DFT results

Within PET-OMAD-S (machine-learned potential), IrRh$_2$Te$_3$S$_6$ (C2/m, monoclinic) is found to have a Debye characteristic temperature from elastic data of 231.1 K. Within PET-OMat-S (machine-learned potential), Sr$_2$Mg$_2$SeS$_3$ (Pmm2, orthorhombic) is found to have a Debye characteristic temperature from elastic data of 311.4 K. Within HSE12s, BaPdAgGa intermetallic (R3m, rhombohedral) is found to have a Debye characteristic temperature from elastic data of 180.7 K. Within PBEsol, Mn2CoMoO6 (R3) is found to have a Debye characteristic temperature from elastic data of 487.7 K.